DFT results

Task: estimate the r²SCAN+U shifted to the HSE06 gap result for CaFeO6Po (P-31c).
Answer: energy at which direct absorption first reaches 10 per micrometre 2.28 eV

Q: What does r²SCAN+U shifted to the HSE06 gap give for CoCs2LiO4 (Fddd)?
A: The energy at which direct absorption first reaches 10 per micrometre is 3.21 eV.

Q: What does r²SCAN shifted to the HSE06 gap give for CrFe2K2Se4 (C2/m)?
A: The energy at which direct absorption first reaches 10 per micrometre is 1.74 eV.

Task: estimate the r²SCAN+rVV10 shifted to the HSE06 gap result for CePrH2Cl4 (P-6m2) (remark: 4f levels left out).
Answer: energy at which direct absorption first reaches 10 per micrometre 7.09 eV

Q: What does r²SCAN+rVV10 shifted to the HSE06 gap give for K3S6UY2 (C2/m)?
A: The energy at which direct absorption first reaches 10 per micrometre is 1.52 eV.

Q: What does r²SCAN+rVV10 shifted to the HSE06 gap give for AgUBr5 (C2/c)?
A: The energy at which direct absorption first reaches 10 per micrometre is 4.08 eV.

Task: estimate the r²SCAN shifted to the HSE06 gap result for Li5P3Th (Cmcm).
Answer: energy at which direct absorption first reaches 10 per micrometre 1.85 eV

Q: What does r²SCAN shifted to the HSE06 gap give for BaCCuF2O3 (Pbcm)?
A: The energy at which direct absorption first reaches 10 per micrometre is 5.64 eV.

Task: estimate the r²SCAN+rVV10 shifted to the HSE06 gap result for C14H18Ag2I4N2 (P-1).
Answer: energy at which direct absorption first reaches 10 per micrometre 3.57 eV

Q: What does r²SCAN+U shifted to the HSE06 gap give for Br8PuTl2U (P2/m)?
A: The energy at which direct absorption first reaches 10 per micrometre is 4.73 eV.